Simulation summary

formula	symmetry	theory	computed bandgap in the monolayer limit [eV]
aluminum rhodium chloride (AlRhCl6)	C2, no. 5	hybrid DFT (HSE06)	3.74